Calculated properties

crystal  space group  case  theory  theoretical VBM–CBM gap [eV]
Ca2PbCl6  P-31m  +0.75% biaxial strain in the (0001) plane  SOGGA11-X  6.63